- initially bare Ge(100), with buckled dimers (p(2×2)), after adsorbing 3.1 S per nm², 1.28 nm² cell: HSE06//r²SCAN+rVV10 (remark: a rebuilt layer, which a real surface needn't reach; r2SCAN+rVV10 missed its lab check on level shifts) shift of the vacuum level from the unmodified surface (against the potential deep in the slab) 0.94 eV